[PBEsol ΔSCF on r2SCAN+rVV10 geometries] Ru(0001) (clean surface), Cl atom (bonded to 3 Ru of the surface; one of 3 alike) of reacted PCl3 (split into P (on Ru) and 3 × Cl (on Ru)), surface coverage 0.99 nm⁻² (remark: its lab check passed, but had no case like this; other products may be lower): binding energy of the Cl 2p3/2 photoemission line (zero at the Fermi level, calibrated using one measured line) = 198.92 eV
[r2SCAN ΔSCF on r2SCAN+rVV10 geometries] SiO2(101) (α-cristobalite, single SiOH: 4.9 nm⁻²), Cl atom (in CH3AlCl; bonded to Al; accepting an H bond from O) of the adsorbed product of the step O-H* + AlMe2Cl → O-AlMeCl* + CH4, surface coverage 0.61 nm⁻² (remark: its lab check passed, but had no case like this; the product may have lower forms): Cl 2p3/2 binding energy (referenced to the vacuum level of the adsorbate-free surface, calibrated to one measured line) = 204.86 eV